Calculated properties

* gamma-TiH (P42/mmc), +3% biaxial strain in the (001) plane, other dimensions held: PET-OMAD-S (machine-learned potential) lowest zone-center optical phonon frequency (negative if imaginary) 182.7 cm^-1